Relaxed structures from a DFT study of a Ga vacancy near the interface of Al2O3 on As-terminated In0.5Ga0.5As(001)

They can include metastable forms and reference structures, such as a clean host or a free molecule. Learned potentials proposed many of the starting structures, and made any amorphous part.

A periodic cell (Al58As56Ga23H4In24O81, charge +1), relaxed in r2SCAN:
246
Lattice="11.849 0 0 0 11.7451 0 -0.5169 -0.4714 31.2563" pbc="T T T"
As 7.968 2.312 0.138
As 4.192 4.656 0.223
As 0.977 0.678 0.253
As 8.095 7.546 0.262
As 10.631 4.79 0.389
H 5.294 5.684 0.432
As 0.682 6.468 0.489
As 3.549 9.342 0.64
As 9.513 9.58 0.551
In 0.303 2.89 1.308
In 5.829 2.772 1.625
In 5.888 8.698 1.557
Ga 2.76 11.454 1.609
In 11.567 8.547 1.839
Ga 9.129 0.143 1.875
Ga 2.662 5.694 1.874
Ga 9.009 5.825 1.935
As 4.168 1.258 3.039
As 7.429 10.176 3.129
As 7.378 4.316 3.248
As 4.214 7.165 3.162
As 1.416 10.03 3.185
As 1.458 4.091 3.325
As 10.123 7.224 3.556
As 8.838 2.766 4.637
In 5.769 11.56 4.567
Ga 2.9 2.681 4.665
Ga 2.831 8.598 4.664
Ga 8.581 8.702 4.736
In 11.717 5.607 4.785
In 5.683 5.705 4.75
In -0.006 11.323 4.883
As 7.303 1.408 6.1
As 4.141 10.164 6.118
As 1.438 1.318 6.152
As 4.127 4.193 6.193
As 1.441 7.174 6.173
As 7.248 7.229 6.198
As 9.967 10.16 6.198
As 9.974 4.266 6.251
Ga 8.68 -0.052 7.634
In 11.654 2.755 7.647
Ga 2.768 5.706 7.632
In 11.653 8.654 7.634
Ga 2.789 11.574 7.648
In 5.733 2.815 7.698
Ga 8.594 5.8 7.681
In 5.683 8.713 7.67
As 4.141 1.299 9.122
As 10.058 1.323 9.117
As 1.382 4.273 9.084
As 4.116 7.171 9.088
As 10.025 7.219 9.11
As 1.41 10.121 9.101
As 7.315 10.205 9.081
As 7.31 4.295 9.152
Ga 2.76 2.803 10.548
In 11.662 -0.154 10.584
In 5.749 -0.134 10.642
Ga 8.711 2.82 10.563
In 5.677 5.746 10.626
In 11.605 5.71 10.577
Ga 2.756 8.611 10.564
Ga 8.673 8.735 10.576
As 1.376 1.384 12.006
As 7.354 1.411 12.044
As 1.348 7.172 12.02
As 7.293 7.244 12.021
As 4.166 10.043 12.004
As 4.1 4.234 12.073
As 10.061 4.213 12.071
As 10.061 10.167 12.063
Ga 2.783 -0.159 13.317
Ga 8.64 5.721 13.422
Ga 8.751 -0.012 13.507
Ga 2.654 5.669 13.499
In -0.206 8.654 13.531
In -0.179 2.789 13.625
In 5.779 2.846 13.584
In 5.738 8.645 13.626
As 4.125 1.244 14.797
As 1.409 10.256 14.823
As 3.991 7.111 14.939
As 9.953 7.143 14.886
As 7.4 10.281 14.904
As 7.303 4.428 15.066
As 10.113 1.342 15.161
As 1.374 4.251 15.151
Ga 8.766 8.786 16.328
Ga 2.835 8.862 16.273
In 5.611 -0.194 16.39
Ga 2.769 2.522 16.417
Ga 8.685 2.938 16.482
In 11.512 5.788 16.494
In -0.102 -0.231 16.635
In 5.501 5.724 16.594
As 0.745 7.976 17.502
As 6.567 7.979 17.509
H 8.412 0.331 17.738
As 2.116 0.58 17.787
As 7.306 1.37 17.777
As 4.549 3.514 17.753
As 10.63 9.463 17.936
As 4.645 9.6 17.86
As 9.973 4.51 18.237
H 1.075 7.689 18.954
Al 2.998 3.971 19.435
O 9.605 -0.235 19.732
O 1.395 4.683 19.739
O 6.863 5.914 19.813
Al -0.174 3.76 19.854
Al 6.907 7.865 19.905
O -0.007 1.974 19.958
Al 8.617 5.724 19.957
Al 1.569 1.073 20.08
Al 7.462 1.763 20.208
O 6.931 9.639 20.176
O 4.526 0.371 20.304
O 8.764 7.498 20.389
Al 10.401 1.057 20.494
O 9.137 2.346 20.51
O 3.81 5.184 20.55
Al 8.332 10.682 20.514
O 2.737 2.514 20.639
Al 5.633 10.848 20.642
O 6.087 2.816 20.699
Al 4.491 1.983 20.755
Al 5.463 5.769 20.871
O 7.134 0.184 20.965
Al 2.118 5.863 21.032
O 5.446 7.537 21.083
O 1.146 -0.103 21.281
O 2.626 7.539 21.404
O 11.137 3.892 21.575
O 8.732 4.973 21.582
O 0.376 6.413 21.592
Al 9.847 8.253 21.646
O -0.308 8.913 21.841
O 9.124 9.873 21.872
Al 9.336 3.342 22.001
Al 4.134 8.34 22.007
O 4.734 10.056 22.02
O 10.5 0.739 22.271
O 6.235 5.15 22.397
Al 1.076 7.87 22.392
Al 0.653 10.42 22.368
O 4.402 2.674 22.49
Al 6.172 3.349 22.452
O 1.974 4.779 22.488
O 7.789 2.564 22.62
Al 0.175 5.01 22.619
Al 2.699 3.215 22.737
Al 7.926 5.915 22.901
O 9.285 7.175 22.979
O 1.933 9.413 23.036
Al 9.736 10.84 23.218
Al 11.406 1.843 23.334
O 1.231 2.426 23.301
Al 4.792 10.992 23.585
O 5.887 0.765 23.725
O 10.099 3.006 23.657
O 4.098 7.738 23.712
O 11.413 10.737 23.822
O 8.469 0.016 23.996
Al 7.482 1.476 23.979
O 3.53 0.529 24.116
O 1.228 7.308 24.093
O 7.088 7.06 24.228
O 6.109 3.175 24.297
O 11.439 5.181 24.309
Al 4.63 1.96 24.411
O 8.319 4.866 24.357
O 6.134 10.031 24.382
O 9.057 9.44 24.531
O 3.21 3.313 24.603
Al 8.811 7.718 24.621
Al 2.58 8.58 24.562
Al 5.389 7.201 24.776
Al 9.955 4.298 24.883
O 3.763 9.983 24.859
O -0.045 1.409 25.02
Al 7.72 10.454 24.973
Al 6.678 4.661 25.073
Al 1.518 2.402 25.205
O 5.106 5.495 25.255
Al 0.818 6.079 25.322
Al -0.135 -0.282 25.401
Al 3.017 -0.281 25.673
O 7.914 1.677 25.762
Al 3.601 4.623 25.794
O 2.482 5.912 25.937
O 9.573 6.971 25.961
Al 5.318 9.866 26.001
O 1.352 10.754 25.952
O 4.934 1.992 26.236
O 0.972 3.704 26.229
O 2.451 1.318 26.285
O 5.324 8.104 26.306
O 2.232 8.446 26.322
O 9.868 3.458 26.431
O 10.31 0.026 26.48
Al 9.532 1.666 26.581
O 7.114 10.262 26.613
Al 6.563 2.347 26.696
O 6.835 4.109 26.712
O 0.306 6.7 26.918
O 4.415 11.135 26.886
Al 10.596 7.545 27.24
O 11.149 9.244 27.271
Al 1.138 9.555 27.345
O 3.486 3.859 27.439
Al 3.518 2.044 27.523
Al 2.163 6.989 27.469
Al 1.12 3.662 27.967
Al 5.22 7.624 28.034
Al 10.613 10.817 27.993
O 3.845 6.536 28.245
O 6.901 2.005 28.346
Al 9.704 3.705 28.274
Al 6.771 4.858 28.303
Al 7.687 10.021 28.285
O 9.391 1.931 28.355
O 6.608 6.589 28.383
O 8.395 8.464 28.402
O 0.454 11.125 28.397
O 1.845 2.13 28.625
Al 4.763 11.258 28.649
O 11.362 4.107 28.679
O 8.479 4.913 28.727
O 1.7 5.294 28.707
O 1.787 8.453 28.669
O 9.048 11.117 28.739
O 10.35 6.758 28.835
O 4.72 9.162 28.774
O 4.468 1.371 28.901
Al 3.638 4.895 28.964
O 6.547 11.186 29.035
Al 8.443 6.839 29.074
Al 7.989 0.818 29.193
O 5.417 4.134 29.155
O 2.987 11.051 29.198
Al 1.56 0.46 29.324
Al -0.062 5.743 29.314
Al 5.723 2.41 29.649
Al 3.086 9.28 29.575
H 9.654 9.072 30.444

A periodic cell (Al58As56Ga23H4In24O81, net moment 1 μB), relaxed in r2SCAN:
246
Lattice="11.849 0 0 0 11.7451 0 -0.5169 -0.4714 31.2563" pbc="T T T"
As 4.114 4.5 0.043
As 8.182 7.85 0.148
As 0.971 0.692 0.286
As 10.643 4.635 0.296
As 7.723 2.066 0.358
H 5.246 5.45 0.403
As 0.632 6.404 0.423
As 3.495 9.373 0.621
As 9.675 9.773 0.628
Ga 9.413 6.259 1.533
In 5.765 8.639 1.584
Ga 2.777 11.505 1.64
Ga 8.406 -0.02 1.693
In 11.788 2.655 1.664
Ga 2.637 5.511 1.745
In 11.775 8.589 1.847
In 6.431 3.131 2.652
As 4.292 1.354 2.999
As 10.071 1.15 3.15
As 4.148 7.027 3.069
As 7.258 10.071 3.197
As 1.464 4.01 3.299
As 1.486 10.064 3.287
As 10.224 7.242 3.532
In 5.715 5.399 4.379
As 8.53 2.49 4.529
Ga 2.824 8.474 4.637
In 5.579 11.501 4.611
Ga 2.902 2.559 4.664
Ga 8.612 8.614 4.748
In 11.633 11.42 4.727
In 11.726 5.477 4.773
As 7.259 6.947 5.99
As 7.332 1.055 6.149
As 1.446 1.164 6.127
As 4.21 4.084 6.121
As 1.474 7.031 6.146
As 4.127 9.967 6.144
As 10.047 4.079 6.198
As 10.052 9.98 6.212
In -0.123 2.654 7.618
In 5.803 2.664 7.619
Ga 2.843 5.569 7.585
Ga 8.694 5.63 7.572
In 5.763 8.474 7.554
In 11.708 8.492 7.629
Ga 2.781 11.444 7.619
Ga 8.75 11.444 7.677
As 4.183 1.174 9.07
As 10.098 1.205 9.08
As 1.459 4.148 9.071
As 7.355 4.175 9.085
As 4.158 7.049 9.06
As 10.047 7.073 9.084
As 1.425 10.001 9.101
As 7.334 9.98 9.064
Ga 2.825 2.683 10.524
Ga 8.74 2.699 10.514
In 11.647 5.575 10.535
Ga 2.795 8.502 10.538
In 5.723 5.612 10.577
Ga 8.714 8.578 10.571
In -0.164 11.492 10.567
In 5.779 11.466 10.576
As 1.414 1.281 11.988
As 7.374 1.287 11.999
As 10.089 4.092 12.044
As 1.377 7.059 11.995
As 7.315 7.113 12.013
As 4.192 9.944 11.991
As 10.084 10.06 12.045
As 4.143 4.128 12.061
Ga 2.813 11.494 13.309
Ga 8.676 5.608 13.402
Ga 8.776 -0.109 13.478
Ga 2.687 5.568 13.482
In -0.169 8.56 13.501
In -0.146 2.689 13.605
In 5.816 2.734 13.554
In 5.766 8.543 13.602
As 4.145 1.166 14.8
As 1.426 10.174 14.814
As 4.011 7.024 14.932
As 9.976 7.058 14.859
As 7.42 10.197 14.886
As 1.393 4.163 15.146
As 7.324 4.335 15.051
As 10.13 1.259 15.152
Ga 8.789 8.705 16.303
Ga 2.857 8.786 16.256
Ga 2.786 2.442 16.427
In 5.638 11.471 16.376
Ga 8.704 2.865 16.471
In 11.53 5.721 16.48
In 5.537 5.656 16.588
In -0.085 11.441 16.63
As 0.756 7.913 17.499
As 6.585 7.93 17.508
H 8.42 0.28 17.769
As 2.115 0.519 17.815
As 7.314 1.319 17.782
As 4.545 3.469 17.781
As 10.634 9.393 17.923
As 4.647 9.539 17.851
As 9.964 4.51 18.256
H 1.076 7.62 18.951
Al 2.998 4.004 19.441
O 9.638 -0.209 19.744
O 1.399 4.718 19.748
O 6.878 5.944 19.84
Al -0.171 3.794 19.866
Al 6.919 7.897 19.909
O 0.002 2.008 19.964
Al 8.633 5.758 19.984
Al 1.571 1.095 20.093
Al 7.472 1.784 20.204
O 6.945 9.678 20.167
O 4.563 0.414 20.304
O 8.771 7.539 20.408
Al 10.411 1.096 20.508
O 9.136 2.376 20.531
O 3.818 5.228 20.541
Al 8.353 10.716 20.514
O 2.74 2.542 20.638
Al 4.509 2.036 20.728
O 6.12 2.852 20.703
Al 5.66 10.892 20.665
Al 5.47 5.811 20.884
O 7.161 0.214 20.989
Al 2.127 5.91 21.032
O 5.455 7.58 21.09
O 1.141 -0.059 21.315
O 2.637 7.585 21.416
O 11.145 3.918 21.592
O 8.744 5.015 21.617
O 0.385 6.456 21.59
Al 9.848 8.305 21.668
O -0.306 8.955 21.863
O 9.128 9.931 21.896
Al 9.331 3.374 22.024
Al 4.147 8.384 22.018
O 4.743 10.105 22.031
O 10.503 0.796 22.288
O 6.234 5.191 22.408
Al 1.081 7.911 22.403
Al 0.64 10.464 22.401
O 4.419 2.727 22.475
Al 6.18 3.389 22.458
O 1.988 4.828 22.488
Al 0.183 5.054 22.62
O 7.794 2.613 22.663
Al 2.723 3.265 22.736
Al 7.921 5.963 22.93
O 9.289 7.229 22.995
O 1.925 9.457 23.056
Al 9.719 10.924 23.242
Al 11.417 1.907 23.339
O 1.244 2.498 23.302
Al 4.787 11.05 23.597
O 10.097 3.053 23.679
O 4.108 7.788 23.725
O 5.886 0.814 23.777
O 11.396 10.796 23.85
O 8.476 0.125 24.048
O 3.529 0.598 24.127
Al 7.454 1.574 24.063
O 1.245 7.332 24.093
O 7.088 7.145 24.206
O 6.117 3.211 24.312
O 11.429 5.234 24.302
O 8.309 4.921 24.397
O 6.131 10.083 24.386
Al 4.639 2.016 24.462
O 9.035 9.528 24.536
O 3.239 3.379 24.608
Al 8.79 7.805 24.615
Al 2.584 8.622 24.571
Al 5.404 7.253 24.788
Al 9.956 4.348 24.896
O 3.758 10.047 24.86
O -0.02 1.475 25.019
Al 7.702 10.547 24.984
Al 6.688 4.664 25.133
Al 1.526 2.479 25.195
O 5.141 5.544 25.285
Al 0.842 6.086 25.322
Al -0.143 -0.205 25.424
Al 3.01 -0.211 25.68
Al 3.616 4.689 25.814
O 7.85 1.719 25.884
O 2.518 5.998 25.93
O 9.537 7.065 25.964
Al 5.308 9.935 26.005
O 1.351 10.838 25.966
O 0.992 3.827 26.184
O 2.453 1.402 26.279
O 4.936 2.077 26.295
O 5.336 8.174 26.308
O 2.23 8.526 26.327
O 9.857 3.514 26.449
O 10.308 0.129 26.51
Al 9.491 1.739 26.64
O 7.089 10.377 26.619
O 6.842 4.144 26.779
Al 6.535 2.39 26.89
O 0.299 6.776 26.875
O 4.403 11.205 26.888
Al 10.611 7.644 27.189
O 11.148 9.345 27.248
Al 1.139 9.641 27.354
Al 3.477 2.122 27.549
O 3.447 3.941 27.466
Al 2.167 7.062 27.466
Al 1.149 3.772 27.938
Al 5.232 7.708 28.039
Al 10.606 10.902 28.015
O 3.857 6.629 28.243
Al 9.708 3.803 28.309
Al 7.677 10.158 28.282
O 9.346 2.041 28.406
Al 6.779 4.932 28.355
O 6.628 6.677 28.381
O 8.397 8.608 28.374
O 0.445 11.205 28.408
O 1.805 2.207 28.608
O 6.851 2.165 28.584
O -0.471 4.215 28.623
O 1.681 5.446 28.641
Al 4.743 -0.415 28.659
O 8.494 5.027 28.745
O 1.772 8.523 28.666
O 10.356 6.882 28.792
O 4.723 9.25 28.773
O 9.041 11.244 28.765
O 4.419 1.425 28.901
Al 3.631 5.005 29
Al 8.46 6.973 29.014
O 6.537 11.299 29.05
O 5.415 4.236 29.188
Al -0.059 5.857 29.241
O 2.966 11.11 29.199
Al 7.989 0.949 29.293
Al 1.539 0.536 29.365
Al 3.077 9.344 29.574
Al 5.508 2.499 29.841
H 9.608 9.534 30.466

A periodic cell (Al58As56Ga23H4In24O81, net moment 1 μB), relaxed in r2SCAN:
246
Lattice="11.849 0 0 0 11.7451 0 -0.5169 -0.4714 31.2563" pbc="T T T"
As 4.185 4.432 0.067
As 8.201 7.678 0.205
As 1.189 0.716 0.315
As 7.625 1.781 0.293
As 11.173 5.133 0.32
H 5.386 5.318 0.365
As 1.181 6.824 0.472
As 9.702 9.602 0.585
As 3.608 9.412 0.684
In 0.374 2.902 1.351
In 5.918 8.643 1.55
Ga 8.569 11.595 1.649
Ga 9.264 5.968 1.672
Ga 2.941 11.552 1.804
Ga 2.888 5.605 1.854
In -0.005 8.648 1.914
In 8.622 3.422 2.143
As 10.347 1.256 2.666
As 4.356 1.552 2.894
As 4.473 6.995 3.189
As 7.3 10.165 3.222
As 1.534 4.145 3.323
As 1.558 10.127 3.338
As 10.202 7.296 3.451
In 5.605 -0.02 4.518
Ga 2.938 2.603 4.604
In 11.668 11.647 4.591
In 11.713 5.62 4.712
Ga 2.942 8.524 4.655
Ga 8.687 8.741 4.726
As 8.008 3.359 4.885
In 5.879 5.486 4.905
As 1.425 1.312 6.112
As 1.459 7.15 6.144
As 4.175 10.151 6.112
As 10.068 10.224 6.126
As 7.237 1.363 6.158
As 4.094 4.139 6.226
As 9.927 4.275 6.18
As 7.341 7.244 6.18
Ga 8.729 -0.079 7.602
In 11.638 2.732 7.578
Ga 2.765 5.692 7.625
In 5.716 8.705 7.642
In 11.685 8.688 7.563
Ga 2.746 11.556 7.591
Ga 8.678 5.824 7.687
In 5.681 2.76 7.757
As 4.078 1.252 9.145
As 10.053 1.338 9.1
As 1.348 4.262 9.057
As 7.313 4.304 9.114
As 4.126 7.172 9.065
As 10.078 7.262 9.104
As 1.408 10.117 9.093
As 7.342 10.199 9.064
Ga 2.722 2.792 10.535
Ga 8.695 2.836 10.539
Ga 2.765 8.61 10.542
In 5.748 -0.149 10.617
In 11.657 -0.146 10.556
In 5.683 5.74 10.599
In 11.612 5.715 10.565
Ga 8.69 8.735 10.565
As 1.356 1.377 12.013
As 7.35 1.407 12.025
As 4.089 4.231 12.047
As 1.36 7.17 12.012
As 7.296 7.24 12.006
As 4.169 10.037 11.999
As 10.058 4.215 12.057
As 10.066 10.175 12.057
Ga 2.781 -0.163 13.306
Ga 8.638 5.718 13.41
Ga 8.746 -0.012 13.494
Ga 2.657 5.664 13.489
In -0.202 8.651 13.515
In -0.193 2.792 13.619
In 5.767 2.841 13.557
In 5.74 8.636 13.612
As 4.12 1.242 14.791
As 1.412 10.249 14.817
As 3.993 7.106 14.934
As 9.953 7.14 14.876
As 7.399 10.275 14.895
As 1.37 4.247 15.146
As 7.296 4.422 15.052
As 10.103 1.343 15.159
Ga 8.766 8.781 16.32
Ga 2.837 8.855 16.268
In 5.607 -0.203 16.378
Ga 2.765 2.518 16.414
Ga 8.672 2.935 16.476
In 11.506 5.784 16.49
In -0.105 -0.235 16.621
In 5.501 5.719 16.585
As 0.742 7.972 17.499
As 6.569 7.972 17.512
H 8.405 0.328 17.734
As 4.546 3.513 17.749
As 2.106 0.576 17.788
As 7.296 1.364 17.772
As 10.628 9.461 17.929
As 4.647 9.595 17.859
As 9.963 4.51 18.242
H 1.069 7.684 18.951
Al 2.993 3.957 19.434
O 9.589 -0.241 19.734
O 1.39 4.67 19.735
Al -0.18 3.75 19.85
O 6.862 5.905 19.82
Al 6.903 7.854 19.911
O -0.018 1.962 19.96
Al 8.616 5.719 19.979
Al 1.56 1.059 20.086
Al 7.447 1.749 20.203
O 6.924 9.627 20.186
O 4.514 0.359 20.313
O 8.758 7.495 20.405
Al 10.386 1.05 20.496
O 9.118 2.337 20.515
O 3.805 5.175 20.546
Al 8.321 10.675 20.522
O 2.733 2.501 20.627
Al 5.62 10.834 20.647
O 6.08 2.803 20.703
Al 4.482 1.97 20.765
Al 5.459 5.757 20.873
O 7.119 0.173 20.966
Al 2.115 5.858 21.026
O 5.441 7.525 21.084
O 1.136 -0.115 21.293
O 2.626 7.533 21.405
O 11.122 3.885 21.566
O 8.72 4.969 21.607
O 0.373 6.41 21.572
Al 9.833 8.254 21.67
O -0.319 8.903 21.853
O 9.114 9.881 21.888
Al 9.316 3.328 22.006
Al 4.134 8.323 22.02
O 4.723 10.043 22.026
O 10.491 0.732 22.271
O 6.218 5.138 22.399
Al 1.072 7.858 22.394
Al 0.638 10.41 22.385
O 4.395 2.669 22.489
Al 6.162 3.338 22.458
O 1.965 4.774 22.482
O 7.777 2.552 22.644
Al 0.161 5.01 22.601
Al 2.704 3.221 22.752
Al 7.903 5.913 22.929
O 9.279 7.173 22.997
O 1.914 9.398 23.053
Al 9.712 10.86 23.237
Al 11.404 1.835 23.329
O 1.231 2.426 23.292
O 10.09 2.991 23.648
Al 4.775 10.981 23.594
O 4.1 7.713 23.721
O 5.866 0.751 23.752
O 11.394 10.74 23.833
O 8.463 0.058 24.034
Al 7.433 1.505 24.043
O 3.517 0.523 24.125
O 1.244 7.262 24.075
O 7.079 7.082 24.209
O 6.108 3.142 24.304
O 11.412 5.179 24.281
O 8.296 4.855 24.381
O 6.123 10.026 24.383
Al 4.622 1.948 24.455
O 9.034 9.463 24.53
O 3.221 3.314 24.609
Al 8.788 7.738 24.629
Al 2.571 8.548 24.576
Al 5.391 7.172 24.787
Al 9.947 4.283 24.864
O 3.748 9.969 24.856
O -0.041 1.406 25.011
Al 7.698 10.478 24.983
Al 6.685 4.587 25.135
Al 1.51 2.406 25.188
O 5.137 5.464 25.291
Al 0.838 6.016 25.303
Al -0.146 -0.279 25.413
Al 3.002 -0.291 25.677
Al 3.604 4.619 25.824
O 7.817 1.623 25.872
O 2.507 5.926 25.929
O 9.518 6.992 25.986
Al 5.303 9.85 26.001
O 1.339 10.762 25.971
O 0.969 3.757 26.158
O 2.439 1.326 26.266
O 4.918 2.018 26.288
O 5.32 8.09 26.307
O 2.217 8.448 26.333
O 9.825 3.419 26.392
O 10.29 0.03 26.483
Al 9.469 1.637 26.601
O 7.09 10.27 26.616
O 6.858 4.057 26.774
O 0.297 6.708 26.837
Al 6.518 2.308 26.893
O 4.407 11.133 26.872
Al 10.619 7.529 27.219
O 11.138 9.243 27.265
Al 1.13 9.556 27.36
Al 3.455 2.055 27.539
O 3.411 3.869 27.466
Al 2.113 6.975 27.485
Al 1.115 3.704 27.916
Al 5.205 7.611 28.038
Al 10.585 10.803 27.993
Al 9.676 3.72 28.214
O 3.816 6.544 28.251
Al 7.66 10.059 28.29
O 9.319 1.96 28.359
Al 6.762 4.841 28.354
O 6.611 6.584 28.384
O 8.376 8.511 28.418
O 0.411 11.132 28.407
O 1.781 2.129 28.58
O 6.823 2.081 28.59
O 11.334 4.091 28.572
Al 4.73 11.245 28.643
O 1.621 5.333 28.682
O 1.766 8.453 28.68
O 9.027 11.153 28.743
O 8.477 4.907 28.773
O 10.349 6.764 28.822
O 4.711 9.159 28.768
O 4.389 1.341 28.891
Al 3.58 4.928 29.02
Al 8.448 6.872 29.044
O 6.517 11.213 29.034
O 5.384 4.145 29.149
O 2.95 11.016 29.155
Al 1.545 0.454 29.305
Al 7.993 0.869 29.27
Al -0.158 5.66 29.43
Al 3.074 9.261 29.588
Al 5.458 2.433 29.831
H 9.598 9.375 30.415

A periodic cell (Al58As56Ga23H4In24O81, charge -1), relaxed in r2SCAN:
246
Lattice="11.849 0 0 0 11.7451 0 -0.5169 -0.4714 31.2563" pbc="T T T"
As 4.188 4.423 0.071
As 1.138 0.618 0.219
As 8.199 7.672 0.207
As 7.637 1.808 0.308
As 11.129 5.051 0.337
H 5.387 5.304 0.386
As 1.124 6.752 0.5
As 9.691 9.608 0.587
As 3.618 9.397 0.678
In 0.224 2.718 1.369
In 5.908 8.621 1.558
Ga 9.234 5.929 1.673
Ga 2.915 11.572 1.709
Ga 8.603 11.629 1.675
Ga 2.86 5.556 1.861
In -0.031 8.64 1.906
In 8.54 3.42 2.278
As 10.224 1.344 2.795
As 4.321 1.552 2.887
As 4.433 6.977 3.204
As 7.289 10.164 3.209
As 1.467 4.078 3.269
As 1.534 10.146 3.3
As 10.169 7.29 3.443
In 5.575 -0.029 4.49
Ga 2.887 2.603 4.589
Ga 2.888 8.53 4.632
In 11.62 11.658 4.558
In 11.679 5.587 4.668
Ga 8.657 8.744 4.721
As 7.846 3.448 4.954
In 5.816 5.501 4.972
As 1.375 1.309 6.108
As 1.4 7.141 6.125
As 4.125 10.161 6.101
As 10.033 10.236 6.124
As 7.165 1.373 6.163
As 4.014 4.139 6.247
As 9.854 4.297 6.166
As 7.297 7.276 6.2
In 11.574 2.744 7.545
In 11.636 8.686 7.542
Ga 8.682 -0.061 7.587
Ga 2.698 5.699 7.624
In 5.668 8.733 7.64
Ga 2.697 11.561 7.582
Ga 8.635 5.842 7.685
In 5.614 2.759 7.762
As 10.011 1.348 9.095
As 1.286 4.261 9.058
As 7.268 4.307 9.108
As 4.08 7.18 9.059
As 10.036 7.274 9.112
As 1.364 10.11 9.086
As 7.3 10.216 9.07
As 4.021 1.252 9.159
In 11.62 -0.141 10.538
Ga 2.669 2.798 10.533
Ga 8.655 2.845 10.532
Ga 2.726 8.615 10.536
In 5.707 -0.137 10.617
In 5.643 5.748 10.585
In 11.568 5.723 10.563
Ga 8.65 8.747 10.561
As 1.315 1.377 12.016
As 7.317 1.414 12.028
As 4.052 4.238 12.044
As 1.325 7.172 12.014
As 7.259 7.244 12.005
As 4.132 10.042 12
As 10.02 4.221 12.06
As 10.034 10.185 12.055
Ga 2.749 -0.156 13.306
Ga 8.605 5.725 13.406
Ga 8.716 -0.004 13.491
Ga 2.628 5.67 13.487
In 11.616 8.66 13.508
In -0.226 2.799 13.615
In 5.736 2.854 13.551
In 5.707 8.644 13.605
As 4.098 1.247 14.79
As 1.386 10.25 14.821
As 3.966 7.112 14.938
As 9.926 7.145 14.874
As 7.373 10.279 14.894
As 1.346 4.249 15.147
As 7.273 4.425 15.055
As 10.08 1.347 15.161
Ga 8.742 8.785 16.316
Ga 2.817 8.863 16.273
In 5.587 -0.197 16.379
Ga 2.749 2.523 16.415
Ga 8.653 2.937 16.475
In 11.487 5.791 16.483
In -0.125 -0.23 16.622
In 5.483 5.728 16.58
As 0.718 7.978 17.503
As 6.551 7.977 17.517
H 8.394 0.328 17.732
As 4.541 3.518 17.741
As 2.092 0.576 17.785
As 7.287 1.365 17.781
As 10.603 9.467 17.927
As 4.631 9.6 17.866
As 9.966 4.514 18.249
H 1.035 7.68 18.955
Al 3.006 3.964 19.436
O 9.606 -0.221 19.736
O 1.405 4.682 19.74
O 6.878 5.913 19.822
Al -0.167 3.765 19.855
Al 6.917 7.862 19.911
O -0.002 1.978 19.966
Al 8.631 5.727 19.986
Al 1.573 1.07 20.085
Al 7.465 1.756 20.21
O 6.944 9.638 20.182
O 4.54 0.368 20.313
O 8.772 7.504 20.409
Al 10.404 1.067 20.503
O 9.134 2.351 20.521
O 3.822 5.182 20.547
Al 8.344 10.684 20.521
O 2.75 2.502 20.609
O 6.098 2.81 20.707
Al 5.644 10.845 20.654
Al 4.496 1.98 20.767
Al 5.475 5.765 20.878
O 7.143 0.181 20.974
Al 2.134 5.865 21.03
O 5.458 7.535 21.085
O 1.153 -0.104 21.293
O 2.646 7.54 21.403
O 11.139 3.901 21.572
O 8.736 4.978 21.614
O 0.394 6.418 21.578
Al 9.854 8.262 21.671
O -0.296 8.913 21.853
O 9.139 9.891 21.885
Al 9.336 3.339 22.016
Al 4.152 8.334 22.023
O 4.749 10.051 22.029
O 10.511 0.749 22.276
O 6.236 5.146 22.401
Al 1.094 7.87 22.395
Al 0.662 10.421 22.389
O 4.408 2.683 22.487
Al 6.18 3.346 22.462
O 1.985 4.785 22.488
O 7.798 2.563 22.65
Al 0.18 5.02 22.611
Al 2.727 3.239 22.784
Al 7.923 5.922 22.938
O 9.306 7.179 22.998
O 1.943 9.408 23.047
Al 9.736 10.867 23.239
Al 11.425 1.845 23.343
O 1.252 2.438 23.303
Al 4.806 10.989 23.599
O 5.891 0.762 23.747
O 10.112 3.005 23.658
O 4.122 7.717 23.719
O 11.418 10.751 23.832
O 8.488 0.068 24.035
Al 7.457 1.513 24.05
O 3.545 0.528 24.124
O 1.263 7.28 24.075
O 7.105 7.099 24.201
O 6.127 3.149 24.304
O 11.435 5.19 24.29
O 8.315 4.864 24.391
O 6.158 10.038 24.385
Al 4.647 1.951 24.466
O 9.064 9.473 24.523
O 3.247 3.322 24.617
Al 8.817 7.748 24.631
Al 2.595 8.561 24.582
Al 5.416 7.177 24.784
Al 9.969 4.294 24.882
O 3.782 9.972 24.852
O -0.017 1.407 25.019
Al 7.732 10.487 24.99
Al 6.705 4.585 25.148
Al 1.53 2.406 25.205
O 5.162 5.471 25.288
Al 0.857 6.041 25.308
Al -0.12 -0.279 25.422
Al 3.034 -0.289 25.678
Al 3.628 4.63 25.834
O 7.841 1.628 25.875
O 2.525 5.931 25.925
O 1.374 10.753 25.941
O 9.552 7.001 25.983
Al 5.341 9.851 26.004
O 0.991 3.756 26.171
O 2.471 1.325 26.267
O 4.946 2.019 26.289
O 5.352 8.091 26.302
O 2.251 8.452 26.336
O 9.847 3.424 26.406
O 10.312 0.034 26.487
Al 9.492 1.641 26.616
O 7.129 10.264 26.619
O 6.873 4.054 26.783
O 0.317 6.725 26.838
Al 6.541 2.304 26.907
O 4.45 11.139 26.861
Al 10.637 7.54 27.236
O 11.166 9.252 27.276
Al 1.165 9.57 27.366
Al 3.48 2.063 27.549
O 3.45 3.878 27.467
Al 2.133 6.979 27.498
Al 1.142 3.711 27.928
Al 5.234 7.608 28.035
Al 10.629 10.819 28.009
Al 9.704 3.718 28.242
O 3.844 6.543 28.245
Al 7.702 10.056 28.295
O 9.349 1.959 28.372
Al 6.786 4.837 28.366
O 6.637 6.58 28.376
O 8.415 8.502 28.404
O 0.472 11.149 28.359
O 1.826 2.142 28.576
O 6.854 2.078 28.597
O 11.364 4.092 28.586
Al 4.767 11.244 28.639
O 1.647 5.343 28.681
O 1.795 8.456 28.68
O 8.5 4.906 28.775
O 10.372 6.758 28.83
O 4.749 9.155 28.759
O 9.064 11.155 28.752
O 4.423 1.341 28.888
Al 3.608 4.931 29.031
O 6.553 11.209 29.03
Al 8.47 6.87 29.06
O 2.995 11.005 29.127
O 5.41 4.144 29.164
Al 1.601 0.457 29.32
Al 8.018 0.868 29.297
Al -0.143 5.655 29.461
Al 3.111 9.258 29.59
Al 5.486 2.427 29.851
H 9.614 9.358 30.422
